First-principles data

tetragonal Co5 Pd4 [I4/mmm] by SOGGA => magnetic moment per atom 1.1 μB per atom
trigonal Co1 Cu1 Fe3 Pd1 [P3m1] by DFT (PBEsol) => magnetic moment per atom 1.6 μB per atom
rhombohedral Cr1 La2 Mg1 O6 [R-3], +1.6% biaxial strain in the (0001) plane by r2SCAN meta-GGA => magnetic moment per atom 0.2 μB per atom
cubic Co1 Cu1 Rh1 W1 [F-43m], on the lattice of NbRhCoCu by DFT (PBEsol) => magnetic moment per atom 0.2 μB per atom
cubic F6 Fe1 Nb1 [Fm-3m], spins ferromagnetic by MS0 => magnetic moment per atom 0.4 μB per atom
rhombohedral F6 Sr1 V1 [R-3m] by ωB97X => magnetic moment per atom 0.1 μB per atom
Mn3Pd [P-4m2] by BEEF-vdW => magnetic moment per atom 0.0 μB per atom
tetragonal C₁₂H₃₆Br₂P₄Tc [I-42m], at 1 GPa by rVV10 => magnetic moment per atom 0.0 μB per atom
HfFe2In [P4/mmm], on the lattice of TiFe2In by HSE06 hybrid DFT => magnetic moment per atom 0.8 μB per atom
tetragonal Cr1 Ra1 S2 [P4/nmm], +4.5% biaxial strain in the (001) plane, other dimensions held by HSE06 hybrid DFT => magnetic moment per atom 1.0 μB per atom
orthorhombic ordered MnAl₀.₅Ga₀.₅Ge [Imma], spins alternating (110) planes by AM05 => magnetic moment per atom 0.0 μB per atom
Co2AgRu4 [Imm2] by DFT-LDA => magnetic moment per atom 0.2 μB per atom
cubic Co7 Sn1 [Fm-3m], +2.4% uniaxial strain along [110] by LAK => magnetic moment per atom 1.6 μB per atom
double perovskite Ba2MoNiO6 [Fm-3m] by PBEsol+SOC (remark: not the ground state) => magnetic moment per atom 0.2 μB per atom
rhombohedral LaFeO₃, -1% uniaxial strain along [11-20] by HSE06 hybrid DFT => magnetic moment per atom 1.0 μB per atom [observed: unstrained LaFeO3 (orthorhombic perovskite, Pnma): saturation moment per atom 0.0088 μB (single crystal, in a saturating field, weak ferromagnetic moment of canted antiferromagnet)]
rhombohedral Cr2 Hf1 N5 Ti2 [R3m], -3.6% biaxial strain in the (10-10) plane by DFT (PBEsol) => magnetic moment per atom 0.4 μB per atom